- Si at the Σ5 (001) twist grain boundary in fcc Rh, 1.38 solute atoms per nm²: RPBE (remark: the same calculation in r2SCAN missed its lab check) strongest-binding-site segregation energy, relative to the most stable site in bulk Rh (negative if bound) -0.54 eV